DFT results

- NiSi [Pnma], V migration by the interstitial mechanism, axes b < a < c: RPBE on r²SCAN geometries (remark: not checked against measurements) energy barrier for migration parallel to [010] 2.34 eV, upper bound on the migration barrier within the (001) plane 2.41 eV, upper-bound activation energy for migration in three dimensions 2.49 eV, dissolution energy of V at the rate-limiting saddle point (reference: bulk vanadium) 3.98 eV, relative energy of the true interstitial configuration, referenced to the most stable configuration with the atom on a host site 1.67 eV, migration barrier for purely interstitial diffusion, without occupying a host lattice site 0.74 eV
- bare Mo(110), band of the umbrella of CH3 bonded to Mo and Si (mixed with the antisymmetric deformation of CH3 bonded to Mo and Si; 3 modes per cell) at the reacting site before the step Cl* + SiMe3* → SiMe3Cl (earlier: SiMe3Cl dissociates at its bond to Cl), 1.1 nm² cell: rev-vdW-DF2 (remark: not checked against measurements) IR intensity per cell from the dynamic dipole normal to the surface 2.2 km/mol
- bare Al(111), ordered monolayer of the phosphonic acid C6H7O3P (R-PO(OH)2 → RPO3H* + ½ H2, R = phenyl), 4.15 molecules per nm², 2 per cell: BEEF-vdW on rev-vdW-DF2 geometries (remark: this kind of calculation missed its lab check; such changes were mostly too negative; a thicker slab binds a little more weakly) work function change upon coating -1.84 eV
- CoCp2 adsorbed on α-cristobalite SiO2(101) with 4.9 F per nm², coverage 0.61 per nm², intact: RPBE-D3//r²SCAN+rVV10 (remark: not checked against measurements) adsorption energy (negative if bound) -0.39 eV
- dissociation of adsorbed Al(hfac)(CH<sub>3</sub>) into adsorbed Al(CH<sub>3</sub>) and adsorbed hfac on Rh(100), hfac: hexafluoroacetylacetonate: rev-vdW-DF2 aluminum-oxygen distance in the activated complex (bond being broken) 3.60 Å, rigid-slab imaginary frequency at the first-order saddle point, given as a positive number 77 1/cm, q<sub>Bader</sub>(ads) at the TS 0.15 e, ZPVE correction to the forward barrier height -0.04 eV
- the reaction Al(C2H5)3* → Al(C2H5)2* + C2H5* on Al/Sc-terminated Al3Sc(111) precovered with 2.5 acac per nm², 2.03 nm² cell, acac: acetylacetonate: RPBE//rev-vdW-DF2 (remark: the layer rearranges into a higher form than its reference, and a lower one may exist; any barrier to entering the layer is left out) energy of the activated complex relative to the reactant in the gas phase 2.15 eV
- Si [Fd-3m], Nb on Si's site at the Frank partial of interstitial type, Burgers vector 1/3⟨111⟩, line along ⟨110⟩, fault plane (111), core structure: 5/7 ring, with every atom fourfold, one defect per 15.4 Å of line: DFT-r2SCAN (remark: this method missed its lab check) E<sub>b</sub> to the dislocation (E<sub>b</sub> > 0 attractive), E<sub>F</sub> − E<sub>VBM</sub> = 0.16 eV 2.13 eV, E<sub>b</sub> to the dislocation (E<sub>b</sub> > 0 attractive), E<sub>F</sub> − E<sub>VBM</sub> = 0.42 eV 2.14 eV
- bare (110)-oriented tungsten surface, Ti atom (in Cl2Ti; bonded to 2 Cl, and to 4 W of the surface) of the adsorbed product of the step TiCl3* → TiCl2* + Cl* (earlier: TiCl4 dissociates at its bond to Cl), coverage 0.88 per nm²: PBEsol ΔSCF on r²SCAN+rVV10 geometries (remark: its lab check passed, but had no case like this; its calibration, in a metal, may not carry over; the product may have lower forms; less sure for a transition metal in a compound) E<sub>B</sub>(Ti 2p3/2) (E<sub>F</sub> = 0, calibrated to one experimental line) 453.95 eV